- Fe₃CoPtNi₃ in Fmmm: optB88-vdW DOS near E_F (about ±0.4 eV) 0.902 states/eV per atom, spin polarization near the Fermi level -38.97 %, maximum site-projected spin moment 2.666 μ_B
- Hf₃PtAl₃Ge₂ in P31m, Pt_Hf×, 27-atom supercell, referenced to the pure elements: PET-OMAD-S (machine-learned potential) ΔE_f 0.8 eV
- SnGe2STe2 in P3m1, neutral S vacancy, 24-atom cell: DFT-HSE06 computed HOMO-LUMO energy gap ΔE_HL 0.000 eV
- MgTl2SiTe2Se2 in C2: DFT-PBEsol hole conductivity effective mass (directional harmonic mean) 0.366 mₑ, shear modulus (VRH average) 13.28 GPa, Young's modulus (Voigt–Reuss–Hill average) 34.06 GPa, highest zone-center phonon frequency of the computed cell 389.5 cm^-1, ΔE_mix vs. I4̄2m MgTl₂SiTe₄ and I4̄2m MgTl₂SiSe₄ 6.134 meV per atom, Poisson's ratio from the Hill-averaged bulk and shear moduli 0.283
- Sr₂AlO₄ in I4/mmm: DFT-PBEsol DOS near E_F (about ±0.2 eV) 1.050 states/eV per atom, shear modulus (VRH average) 60.84 GPa, Young's modulus (Voigt–Reuss–Hill average) 156.6 GPa, c11 204.0 GPa, c12 60.52 GPa, c13 89.82 GPa
- Na8Cu5O10 in Cm, neutral Cu vacancy (site 2 of 3), 46-atom cell: DFT (LDA) DOS near E_F (about ±0.4 eV) 0.304 states/eV per atom, total spin magnetic moment of the cell 0.000 μ_B, maximum site-projected spin moment 0.000 μ_B
- Ti₂GaN, (112̄0)-oriented film, roughly 9 angstroms thick, using the ordered phase's crystallographic axes, outermost titanium atoms replaced by zirconium: HSEsol computed band-gap energy 0.0 eV
- InSbTe3 in Cm: PBEsol+D3(BJ) computed band-gap energy 0.0 eV